Task: estimate the r²SCAN result for Rh3Y4 (R-3m).
Answer: interband contribution to ε2 at 3 eV 8.5 and interband contribution to ε2 at 5 eV 10

Q: What does r2SCAN+rVV10 give for Cs2Cu2HfSe4 (C222)?
A: The electron effective mass along the a axis is 0.41 m₀, the electron effective mass me* along the c direction is 0.53 m₀ and the electron mass parallel to the b-axis is 0.84 m₀.

Task: estimate the r²SCAN result for GaIr4Sn3Y2 (P-4m2).
Answer: ρ × λ (worst axis) 22.7 ×10⁻¹⁶ Ω m²

Task: estimate the r2SCAN+U result for Cu2SbF8 (C2/m).
Answer: volume 13.2 A^3/atom

Q: What does r²SCAN give for S2SnV (R-3m)?
A: The Fermi-level density of states is 0.49 per eV per atom.

Q: What does r²SCAN give for C3Cr2Tm2 (C2/m)?
A: The modulus of rigidity is 85.2 GPa, the modulus of elasticity is 218 GPa, the Poisson's ratio is 0.28, the crystallographic density Dx is 8.75 g/cc, the B is 163 GPa and the universal elastic anisotropy index is 0.51.

Q: What does r2SCAN+rVV10 give for C10H10CdCl4N2 (C2/c)?
A: The ΔHf is -0.32 eV atom⁻¹.

Task: estimate the r2SCAN+rVV10 result for Ba2LaPaS6 (P2_1/c).
Answer: splitting of the top two valence bands 0.00 eV

Task: estimate the r²SCAN result for BiO6P2 (Cmcm).
Answer: volume 14.6 A^3/atom

Q: What does r²SCAN give for O9P3Ru (P2_1/c)?
A: The nearest-neighbour P–O distance is 1.48 angstrom and the nearest-neighbour Ru–O distance is 2.02 angstrom.

Task: estimate the r2SCAN+U result for Ni3O8SbZn2 (R-3m).
Answer: single-crystal elastic constant C11 265 GPa, single-crystal elastic constant C12 134 GPa, single-crystal elastic constant C13 112 GPa, single-crystal elastic constant C33 314 GPa, single-crystal elastic constant C44 69.7 GPa and single-crystal elastic constant C14 20.8 GPa

Task: estimate the r²SCAN result for CuPd2Zr (Pmmn).
Answer: reflectance at a wavelength of 450 nm 52 %, reflectance at a wavelength of 550 nm 51 %, reflectance at a wavelength of 633 nm 52 % and reflectance at a wavelength of 650 nm 51 %

Task: estimate the r²SCAN result for Y4C2Te (Cmcm).
Answer: B0 90 GPa

Q: What does r2SCAN+U give for BaNpO4Rb (I4mm)?
A: The magnetic moment is 0.00 μB/atom.

Task: estimate the r2SCAN+rVV10 result for SrCl2·2H2O (C2/c).
Answer: zz component of the Sr electric-field-gradient tensor in its principal axis system 4.21 ×10²¹ V/m², asymmetry parameter of the electric field gradient at Sr 0.28, absolute value of the nuclear quadrupole coupling constant of strontium 31.1 MHz, frequency of the uppermost Sr NQR line 5.15 MHz, zz component of the O electric-field-gradient tensor in its principal axis system -12.8 ×10²¹ V/m² and asymmetry parameter of the electric field gradient at O 0.87

Q: What does r2SCAN+U+rVV10 give for CaCl5CsMn (C2/c)?
A: The effective mass of electrons at an angle of 20° to the normal of the (100) plane is 1.0 m₀, the electron mass parallel to the b-axis is 1.1 m₀ and the electron effective mass along a direction 20° from [001] is 1.2 m₀.

Q: What does r²SCAN give for Au4Ca3Mg2 (C2/m)?
A: The unscreened Drude plasma frequency ħω_p is 4.28 eV, the lowest principal unscreened plasma frequency is 3.68 eV, the lowest plasmon excitation energy is 8.44 eV, the plasmonic FOM (−Re ε/Im ε) at 633 nm is 0.94, the fraction of incident sunlight absorbed by an opaque specimen is 31 % and the visible light transmittance of a 10 nm film is 38 %.

Task: estimate the r2SCAN+rVV10 shifted to the HSE06 gap result for Br4InNaSr (Imma).
Answer: long-wavelength refractive index 1.87, electronic contribution to the dielectric constant 3.50, refractive index at 589 nm 1.94, zero-frequency electronic birefringence Δn(0) 0.046, birefringence at a wavelength of 589 nm 0.042 and Abbe number Vd 16

Task: estimate the r2SCAN+rVV10 result for Ba3CaTe4 (Cmmm).
Answer: ratio of bulk modulus to shear modulus 1.73, longitudinal wave velocity 3.50 km s⁻¹, transverse acoustic velocity 2.00 km s⁻¹, mean sound speed 2.23 km s⁻¹, T_Debye 193 K and κph,min 0.35 W/mK

Task: estimate the r²SCAN result for Al12Bi2O27Sr6 (R3).
Answer: Bi 6s electron count per atom (filled states) 1.7, normalized first moment of the occupied Bi 6s projected density of states about the VBM -8.09 eV, Bi 6p electron count per atom (filled states) 1.4, normalized first moment of the occupied Bi 6p projected density of states about the VBM -2.92 eV, Al 3p electron count per atom (filled states) 0.7 and normalized first moment of the occupied Al 3p projected density of states about the VBM -3.48 eV

Q: What does r2SCAN+rVV10 give for GeHgSb2 (I-42d)?
A: The Hg 5d contribution to N(EF) in states per eV per Hg atom is 0.003, the Ge 4s contribution to N(EF) in states per eV per Ge atom is 0.006, the Ge 4p contribution to N(EF) in states per eV per Ge atom is 0.009, the Sb 5s contribution to N(EF) in states per eV per Sb atom is 0.002 and the Sb 5p contribution to N(EF) in states per eV per Sb atom is 0.031.

Task: estimate the r²SCAN result for the 121Sb Mössbauer parameters of As2GaNi7Sb2 (I4/mmm).
Answer: Sb Mössbauer isomer shift with respect to InSb -0.59 mm/s, quadrupole coupling eQV_zz at the Sb site -1.68 mm/s, zz component of the Sb electric-field-gradient tensor in its principal axis system 3.84 ×10²¹ V/m² and asymmetry parameter of the electric field gradient at Sb 0.00

Task: estimate the HSE06 result for Cs3NdBi2Te6 (C2/m) (remark: 4f levels left out).
Answer: calculated smallest direct gap 2.41 eV

Q: What does r2SCAN+rVV10 give for Ca3BiP (P21/m)?
A: The ΔHf is -1.15 eV atom⁻¹.

Q: What does r2SCAN+rVV10 give for Br4GaIn2K (P2/m)?
A: The nearest-neighbour Ga–Br distance is 3.16 angstrom, the nearest-neighbour K–Br distance is 3.20 angstrom and the nearest-neighbour In–Br distance is 3.27 angstrom.

Task: estimate the r²SCAN result for Hf2RhAu (C2/m).
Answer: Re(ε) at 633 nm -3.5 and ε2 at 633 nm 18

Task: estimate the r²SCAN result for SrMg6Ge2 (P4/mmm).
Answer: mean Bader atomic volume of strontium 20.5 Å³, mean Bader atomic volume of magnesium 17.1 Å³ and mean Bader atomic volume of germanium 42.4 Å³

Q: What does r²SCAN give for AlDyNi (P-62m)?
A: The Drude plasma frequency is 3.79 eV, the rms band velocity at the Fermi level is 3.50 ×10⁵ m/s, the resistivity–mean free path product (ρλ) is 13.0 ×10⁻¹⁶ Ω m², the min. plasma freq. is 2.85 eV, the maximum Drude plasma frequency is 5.18 eV and the ρλ product along the best axis is 7.32 ×10⁻¹⁶ Ω m².

Q: What does r2SCAN+U give for CrO24P6Ti5 (P1)?
A: The single-crystal elastic constant C44 is 59.8 GPa, the single-crystal elastic constant C55 is 51.3 GPa, the single-crystal elastic constant C66 is 55.4 GPa, the single-crystal elastic constant C14 is 2.6 GPa, the single-crystal elastic constant C15 is -3.6 GPa and the single-crystal elastic constant C16 is -5.7 GPa.

Q: What does r²SCAN give for RhTaZr2 (P4/mmm)?
A: The L* value is 80, the a* value is 0.00, the b* value is 8 and the chroma C* is 8.

Q: What does r2SCAN+U give for InO9W3 (P6mm)?
A: The visible light transmittance of a 10 nm film is 88 %, the width of the energy range where the principal components of Re ε differ in sign is 0.41 eV and the avg. Im ε_inter for λ from 800 to 2500 nm is 0.49.

Q: What does HSE06 give for Al2B2Na2O7 (P-31c)?
A: The calculated electronic band gap is 6.10 eV.